an isolated pair of neutral H and He atoms, lowest electronic state found, relative to the separate atoms by scalar-relativistic MP2 (remark: not checked against measurements) -> pair interaction energy at an interatomic distance of 1.2 Å 1.168 eV, pair interaction energy at an interatomic distance of 1.3 Å 0.874 eV, pair interaction energy at an interatomic distance of 1.4 Å 0.650 eV, pair interaction energy at an interatomic distance of 1.5 Å 0.481 eV, pair interaction energy at an interatomic distance of 1.6 Å 0.353 eV, pair interaction energy at an interatomic distance of 1.8 Å 0.187 eV
an isolated pair of neutral Xe and Hf atoms, lowest electronic state found, relative to the separate atoms by scalar-relativistic PBE0 (remark: not checked against measurements) -> pair interaction energy at an interatomic distance of 0.4 Å 8374.6 eV, pair interaction energy at an interatomic distance of 0.45 Å 5772.1 eV, pair interaction energy at an interatomic distance of 0.5 Å 4112.7 eV, pair interaction energy at an interatomic distance of 0.6 Å 2244.2 eV, pair interaction energy at an interatomic distance of 0.7 Å 1282.1 eV, pair interaction energy at an interatomic distance of 0.8 Å 761.1 eV
pair of neutral Ga and Se atoms in vacuum, lowest-lying state found, measured from the free-atom dissociation limit by scalar-relativistic r2SCAN (remark: not checked against measurements) -> pair interaction energy at an interatomic distance of 1.2 Å 42.03 eV, pair interaction energy at an interatomic distance of 1.3 Å 25.89 eV, pair interaction energy at an interatomic distance of 1.4 Å 15.25 eV, pair interaction energy at an interatomic distance of 1.5 Å 8.184 eV, pair interaction energy at an interatomic distance of 1.6 Å 3.517 eV, pair interaction energy at an interatomic distance of 1.8 Å -1.406 eV
pair of neutral Ne and Mn atoms in vacuum, lowest-lying state found, measured from the free-atom dissociation limit by scalar-relativistic MP2 (remark: not checked against measurements) -> pair interaction energy at an interatomic distance of 0.125 Å 12098.7 eV, pair interaction energy at an interatomic distance of 0.15 Å 8754.6 eV, pair interaction energy at an interatomic distance of 0.2 Å 4981.1 eV, pair interaction energy at an interatomic distance of 0.25 Å 3105.8 eV, pair interaction energy at an interatomic distance of 0.3 Å 2087.8 eV, pair interaction energy at an interatomic distance of 0.35 Å 1470.1 eV
an isolated pair of neutral As and Rb atoms, lowest electronic state found, relative to the separate atoms by scalar-relativistic ωB97M-V (remark: not checked against measurements) -> pair interaction energy at an interatomic distance of 0.7 Å 613.3 eV, pair interaction energy at an interatomic distance of 0.8 Å 368.2 eV, pair interaction energy at an interatomic distance of 0.9 Å 234.7 eV, pair interaction energy at an interatomic distance of 1 Å 155.2 eV, pair interaction energy at an interatomic distance of 1.1 Å 104.3 eV, pair interaction energy at an interatomic distance of 1.2 Å 70.35 eV
pair of neutral Be and Kr atoms in vacuum, lowest-lying state found, measured from the free-atom dissociation limit by scalar-relativistic PBE0 (remark: not checked against measurements) -> pair interaction energy at an interatomic distance of 1.4 Å 9.028 eV, pair interaction energy at an interatomic distance of 1.5 Å 6.376 eV, pair interaction energy at an interatomic distance of 1.6 Å 4.617 eV, pair interaction energy at an interatomic distance of 1.8 Å 2.622 eV, pair interaction energy at an interatomic distance of 2 Å 1.617 eV, pair interaction energy at an interatomic distance of 2.2 Å 1.032 eV
pair of neutral La and W atoms in vacuum, lowest-lying state found, measured from the free-atom dissociation limit by scalar-relativistic r2SCAN (remark: not checked against measurements; r2SCAN's free La atom has a configuration that isn't the lowest in CCSD(T); lacks spin-orbit coupling, which matters here) -> pair interaction energy at an interatomic distance of 1.1 Å 192.1 eV, pair interaction energy at an interatomic distance of 1.2 Å 121.4 eV, pair interaction energy at an interatomic distance of 1.3 Å 76.32 eV, pair interaction energy at an interatomic distance of 1.4 Å 47.07 eV, pair interaction energy at an interatomic distance of 1.5 Å 28.04 eV, pair interaction energy at an interatomic distance of 1.6 Å 15.82 eV
pair of neutral Kr and Hf atoms in vacuum, lowest-lying state found, measured from the free-atom dissociation limit by scalar-relativistic r2SCAN (remark: not checked against measurements) -> pair interaction energy at an interatomic distance of 0.8 Å 537.0 eV, pair interaction energy at an interatomic distance of 0.9 Å 335.4 eV, pair interaction energy at an interatomic distance of 1 Å 215.1 eV
an isolated pair of neutral Ti and Xe atoms, lowest electronic state found, relative to the separate atoms by scalar-relativistic MP2 (remark: not checked against measurements) -> pair interaction energy at an interatomic distance of 0.4 Å 3649.1 eV, pair interaction energy at an interatomic distance of 0.45 Å 2661.7 eV, pair interaction energy at an interatomic distance of 0.5 Å 1968.0 eV, pair interaction energy at an interatomic distance of 0.6 Å 1090.5 eV, pair interaction energy at an interatomic distance of 0.7 Å 647.7 eV, pair interaction energy at an interatomic distance of 0.8 Å 413.4 eV
an isolated pair of neutral Cd and Ir atoms, lowest electronic state found, relative to the separate atoms by scalar-relativistic ωB97M-V (remark: not checked against measurements) -> pair interaction energy at an interatomic distance of 0.9 Å 450.3 eV, pair interaction energy at an interatomic distance of 1 Å 282.0 eV
an isolated pair of neutral C and Al atoms, lowest electronic state found, relative to the separate atoms by scalar-relativistic ωB97M-V (remark: not checked against measurements) -> pair interaction energy at an interatomic distance of 0.7 Å 81.58 eV, pair interaction energy at an interatomic distance of 0.8 Å 52.77 eV, pair interaction energy at an interatomic distance of 0.9 Å 35.13 eV, pair interaction energy at an interatomic distance of 1 Å 23.22 eV, pair interaction energy at an interatomic distance of 1.1 Å 14.81 eV, pair interaction energy at an interatomic distance of 1.2 Å 8.961 eV
pair of neutral P and Re atoms in vacuum, lowest-lying state found, measured from the free-atom dissociation limit by scalar-relativistic CCSD(T) (remark: not checked against measurements; lacks spin-orbit coupling, which matters here) -> pair interaction energy at an interatomic distance of 1.5 Å 9.378 eV, pair interaction energy at an interatomic distance of 1.6 Å 3.904 eV, pair interaction energy at an interatomic distance of 1.8 Å -1.500 eV, pair interaction energy at an interatomic distance of 2 Å -2.920 eV
pair of neutral He and Li atoms in vacuum, lowest-lying state found, measured from the free-atom dissociation limit by scalar-relativistic PBE0 (remark: not checked against measurements) -> pair interaction energy at an interatomic distance of 2 Å 0.231 eV, pair interaction energy at an interatomic distance of 2.2 Å 0.182 eV, pair interaction energy at an interatomic distance of 2.4 Å 0.140 eV, pair interaction energy at an interatomic distance of 2.6 Å 0.105 eV, pair interaction energy at an interatomic distance of 2.8 Å 0.076 eV, pair interaction energy at an interatomic distance of 3 Å 0.054 eV
pair of neutral N and Tl atoms in vacuum, lowest-lying state found, measured from the free-atom dissociation limit by scalar-relativistic Hartree-Fock (remark: not checked against measurements; lacks spin-orbit coupling, which matters here) -> pair interaction energy at an interatomic distance of 0.8 Å 175.3 eV, pair interaction energy at an interatomic distance of 0.9 Å 108.7 eV, pair interaction energy at an interatomic distance of 1 Å 68.65 eV, pair interaction energy at an interatomic distance of 1.1 Å 43.86 eV, pair interaction energy at an interatomic distance of 1.2 Å 28.29 eV, pair interaction energy at an interatomic distance of 1.3 Å 18.51 eV
pair of neutral K and Pt atoms in vacuum, lowest-lying state found, measured from the free-atom dissociation limit by scalar-relativistic CCSD(T) (remark: not checked against measurements) -> pair interaction energy at an interatomic distance of 0.9 Å 234.6 eV
pair of neutral H and Ar atoms in vacuum, lowest-lying state found, measured from the free-atom dissociation limit by scalar-relativistic LDA (remark: not checked against measurements) -> pair interaction energy at an interatomic distance of 1.2 Å 3.108 eV, pair interaction energy at an interatomic distance of 1.3 Å 2.257 eV, pair interaction energy at an interatomic distance of 1.4 Å 1.639 eV, pair interaction energy at an interatomic distance of 1.5 Å 1.183 eV, pair interaction energy at an interatomic distance of 1.6 Å 0.844 eV, pair interaction energy at an interatomic distance of 1.8 Å 0.408 eV